Computed values

When Li6FeCl8 (I4/mmm) is calculated with r²SCAN+U (remark: has imaginary modes), the most imaginary phonon frequency is -163 cm-1 and the highest phonon frequency is 400 cm-1.

We ran r²SCAN on Pt₁₂Si₅ (I4/m, #87) (remark: has imaginary modes; without LO-TO splitting) and found that its highest zone-center phonon frequency is 418 cm⁻¹.